First-principles data

Ba(BF4)3 [No. 176] | HSE06 hybrid DFT | largest absolute integrated magnetization in any F atomic sphere: 0.15 μ_B
YMg4Au [No. 189] | r2SCAN meta-GGA | mean atomic volume: 22.4 Å^3/atom
Sc4RhZnGa2 [No. 166] | r2SCAN meta-GGA | mean atomic volume: 18.1 Å^3/atom
Pd2ZrAl [No. 123] | r2SCAN meta-GGA | plasma frequency: 5.85 eV | vF,rms: 6.61 ×10⁵ m/s | ρ0 × λ: 10.1 ×10⁻¹⁶ Ω m² | lowest plasma frequency ωp: 4.68 eV | maximum plasma energy ħω_p: 6.36 eV | best-axis ρλ: 8.24 ×10⁻¹⁶ Ω m²
EuBi2S4 [No. 62] | r2SCAN meta-GGA | minimum Bi–S interatomic distance: 2.63 Å | minimum Eu–S interatomic distance: 2.98 Å
Be3AlH9 [No. 9] | r2SCAN shifted to the HSE06 gap | 589 nm refractive index along an indicatrix axis inclined at 63° to a: 1.77 | refractive index nb at 589 nm: 1.79 | n(589 nm) at 26° from c: 1.79
KSi2O4(OH) [No. 12] | r2SCAN meta-GGA | number of 3p electrons per potassium atom in filled states: 6.0 | occupied K 3p band centre relative to the VBM: -10.76 eV | number of 1s electrons per hydrogen atom in filled states: 0.4 | occupied H 1s band centre relative to the VBM: -6.06 eV | number of 3p electrons per silicon atom in filled states: 0.9 | occupied Si 3p band centre relative to the VBM: -4.66 eV
Ba3Lu2UO9 [P-3m1] | r2SCAN meta-GGA | principal EFG component Vzz at the Lu site: 0.76 ×10²¹ V/m² | η of the EFG at Lu: 0.00 | absolute value of the nuclear quadrupole coupling constant of lutetium: 64.1 MHz | highest zero-field quadrupole resonance frequency of the Lu nuclei: 13.7 MHz | principal EFG component Vzz at the U site: -1.09 ×10²¹ V/m² | η of the EFG at U: 0.00